DFT-r2SCAN run on amorphous In2O3, O atom (bonded to 3 In; 3.86 Å from the defect) at interstitial H (charge -1; as a hydroxyl; nearest metals In at 2.5 Å, In at 2.7 Å, In at 2.8 Å, In at 2.9 Å and In at 2.9 Å) (remark: such values missed their lab check; a learned potential made the glass; it may ionize in a larger cell; metals trap two of the electrons, and in HSE06 such forms are almost never as stable as charge +1; includes a lasting rearrangement of the glass) finished: ¹⁷O QCC (C_Q) = 4.25 MHz, electric-field-gradient (EFG) asymmetry η = 0.89
r2SCAN on HSE06 geometries run on h-BN (P63/mmc), C on B's site next to a vacancy of N, at the measured lattice, charge -1, spin 1/2, about C1 symmetry, nucleus: N with 2 B at 1.47 to 1.56 Å and 1 C at 1.60 Å, 1.6 Å from the atom with the most spin (remark: this charge is never the stable one) finished: e²Qq/h (¹⁴N) = 3.47 MHz, integrated spin magnetization in the atom's Voronoi volume = 0.043 electrons
HSE06 on r2SCAN geometries run on amorphous In-Zn oxide (In:Zn = 1:2), O atom (bonded to 2 In and 2 Zn; 3.83 Å from the defect) at interstitial H (charge -1; as a hydroxyl; nearest metals Zn at 2.7 Å, In at 2.7 Å, Zn at 2.8 Å, Zn at 3.1 Å and Zn at 3.1 Å) (remark: such values missed their lab check; a learned potential made the glass; it may ionize in a larger cell; metals trap two of the electrons, and in HSE06 such forms are almost never as stable as charge +1; includes a lasting rearrangement of the glass) finished: ¹⁷O QCC (C_Q) = 2.97 MHz
BEEF-vdW on rescaled rev-vdW-DF2 geometries run on substitutional W at the Ni site 4.3 Å below the Al-terminated NiAl(100) surface (remark: the same calculation in rev-vdW-DF2 missed its lab check on pure metals; the clean slab may be magnetic) finished: W_Ni defect formation energy (μ_W from solid W, μ_Ni from ferromagnetic bulk Ni) = 2.55 eV
DFT-r2SCAN run on molybdenum (Im3̄m), interstitial O paired with Ru substituting for Mo, 108-site supercell, 4.84 Å apart, sharing 1 host neighbour, O beside 6 Mo finished: d_min(O-Mo) = 1.96 angstrom
ωB97M-V/SMD//B3LYP-D4 run on cleavage of the Si–Ge bond by aqueous NH₂O⁻ in the SiH₂(OH)-GeH₃ cluster model of SiGe, 3 further explicit waters, etchant at 1 mol/L, associative path (remark: this method missed its lab check) finished: E_el(product complex) − E_el(separated reactants) = -148.9 kJ mol⁻¹
ωB97X-D3(BJ) run on the transition state of the gas-phase oxidative addition Rh(Me-amd)(CO)2 + CH3CH2I → Rh(Me-amd)(C2H5)I(CO)2, singlet path; Me-amd: N,N'-dimethylacetamidinate finished: r_C–I (breaking bond) = 2.55 angstrom, C–I Mayer BO (bond being broken) = 0.61, forming Rh–C bond length = 2.64 angstrom, forming-bond Rh-C Mayer BO = 0.32, forming Rh–I bond length = 2.74 angstrom, forming-bond Rh-I Mayer BO = 0.61
ωB97M-V//ωB97X-D3(BJ) run on gas-phase dissociative ionization e⁻ + Fe(CO)4(PMe3) → Fe(CO)4⁺ + PMe3 + 2 e⁻ (remark: not checked against measurements; far from the other functionals; the double hybrid and the other functionals disagree; a ground state's spin is unsure) finished: thermodynamic threshold energy at 0 K = 8.82 eV
DFT-PBEsol run on Ru (Fm-3m), in compression along [100], other stresses relaxed (remark: past the first instability in r2SCAN) finished: true stress in compression at 10% strain = 41.7 GPa, true stress in compression at 12% strain = 47.6 GPa, true stress in compression at 14% strain = 50.3 GPa, true stress in compression at 15% strain = 50.4 GPa, true stress in compression at 15.5% strain = 49.7 GPa, true stress in compression at 16% strain = 47.7 GPa
TASK on r2SCAN geometries run on ZnO (P63mc) with Hf on 6.25% of the Zn sites (2.6×10²¹ cm⁻³), periodic array of neutral dopants, at the undoped r2SCAN lattice, site symmetry 3m, no spin-orbit coupling (remark: not checked against measurements; another form is close in energy, and other methods may prefer it) finished: E_V(doped) − E_V(undoped) with the host cores aligned = 0.043 eV, Bloch character retained by the valence band edge = 62 %, Hf character at the top of the valence band = 0.1 %, host-core-aligned shift of the conduction band minimum (CBM) with doping = -0.339 eV, unfolded spectral weight of the conduction band minimum = 93 %, Hf contribution to the conduction band minimum = 2.6 %
DFT-r2SCAN run on monoclinic P21/c Hf₀.₂₅Zr₀.₇₅O₂ with 6.25% cation-site Sc doping and 1.56% of O sites vacant for charge compensation, stress-free, one quasi-random Zr23Hf7Sc2O63 cell (remark: not checked against measurements) finished: computed band gap (counting any defect levels) = 3.99 eV
DFT-r2SCAN run on Mo3Si (Pm-3n), interstitial P, under 1 bar of P2, if no compound forms (remark: not checked against measurements) finished: log10 of the phosphorus solubility (atoms per host atom) at 100 °C = -65.1, log10 of the phosphorus solubility (atoms per host atom) at 400 °C = -37.9, log10 of the phosphorus solubility (atoms per host atom) at 800 °C = -25.2
ωB97M-V//r2SCAN+rVV10 run on bare MgO(100) surface, ligand transfer O* + Hacnac → O-H* + acnac* (acnac = 4-iminopent-2-en-2-olate), which hands acnac to a top Mg atom (originally bonded to 5 O), 1.41 nm² cell (remark: not checked against measurements) finished: pre-reaction adsorption energy, negative for a bound state = -1.16 eV, reaction energy from the separated reactants to the product, in the surface's lowest form found = -1.01 eV
rev-vdW-DF2 run on reaction Ir(CH2CHCHCH2)(Cp)* → Ir(Cp)* + CH2CHCHCH2* on Ir(211) precovered with 7.7 NH per nm², 1.82 nm² cell (remark: this method missed its lab check on clean surfaces' barriers; the barrier may be too high, as the path starts above the reactants' lowest state) finished: forward activation barrier from the adsorbed reactant = 0.30 eV, ΔΔE_TS (covered − clean, each vs. gas phase) = 2.65 eV
ωB97M-V/SMD//B3LYP-D4 run on the aqueous cleavage of the Si-Ge bond of SiF3-Ge(SiH3)3 (a cluster model of SiGe) by F⁻, 3 further explicit waters, etchant at 1 mol/L, an alternative to the lowest path found, associative path (remark: this method missed its lab check; rough, as a constrained structure stands in for a saddle; ωB97M-V's barriers for Ge and SiGe are far above those from measured etch rates) finished: ΔG‡ at 25 °C (maximum rise in G from the reactants or any prior minimum) = 26.3 kJ mol⁻¹
DFT-r2SCAN run on amorphous Ga-Zn mixed oxide with a molar Ga-to-Zn ratio of 1:1, Ga atom (bonded to 4 O; 3.79 Å from the defect) at an O vacancy (charge 0; the missing O was bonded to 1 Ga and 2 Zn; nearest metals Ga at 1.5 Å, Zn at 1.6 Å, Zn at 1.8 Å, Zn at 2.9 Å and Zn at 3.8 Å) (remark: not checked against measurements; a learned potential made the glass; with the core hole its sign may differ) finished: ΔE_B(Ga 1s, initial state) with respect to the pristine-film Ga average = 0.21 eV, initial-state Ga 1s core-level shift (CLS) from the same atom's binding energy in the pristine structure = -0.03 eV